{"compound": "Si5C4Ge", "space_group": "P3m1", "method": "r²SCAN+rVV10", "calculated electronic band gap [eV]": 0.0}
{"compound": "PbMg2N2", "space_group": "P-3m1", "method": "PBE+D3(BJ)", "remark": "without LO-TO splitting", "highest optical phonon frequency at Γ [1/cm]": 477}
{"compound": "Cs2VMo3O12", "space_group": "C2", "method": "PBE+U", "calculated lowest unoccupied minus highest occupied band energy on the Brillouin-zone sampling grid (can exceed the band gap, 0 if smaller than 0.1 eV) [eV]": 1.49}
{"compound": "LiCrRu2", "space_group": "Fm-3m", "method": "MACE-MPA-0 (machine-learned potential)", "volume [Å³ per atom]": 12}
{"compound": "SnZnO2", "space_group": "P21/m", "method": "PBE+D3(BJ)", "remark": "without LO-TO splitting", "highest optical phonon frequency at Γ [1/cm]": 568}
{"compound": "Pt2ZrGeN4", "space_group": "Cm", "method": "PBEsol", "mean bond length between the Pt site and its 3 nearest neighbours [Å]": 2.079}
{"compound": "MoMn", "space_group": "R-3m", "method": "PBEsol", "remark": "not the ground state", "E_f [eV per atom]": 0.4}
{"compound": "4H-SiC", "system": "+1.5% biaxial strain in the (0001) plane", "method": "Tersoff (force field)", "energy relative to the unstrained structure [meV per atom]": 8.355, "average in-plane stress (σxx + σyy)/2 (tensile > 0) [GPa]": 8.386}